compound & symmetry & system & theory & remark & A$_{iso}$(¹⁷⁷Hf) [MHz] & ¹⁷⁷Hf anisotropic hyperfine parameter b (A∥ = a + 2b) [MHz] \\
\hline
monoclinic hafnium oxide & P2$_{1}$/c, #14 & complex of Sn incorporated on the Hf sublattice and an O monovacancy, charge +1, spin 1/2, on the O site with 3 Hf at a mean 2.08 Å, about C1 symmetry, nucleus: Hf with 6 O at 2.01 to 2.21 Å, 3.38 Å from the atom with the most spin & PBEsol on HSE06 geometries & this charge is never the stable one; the isotropic part lacks core polarization & 17.5 & 1.53 \\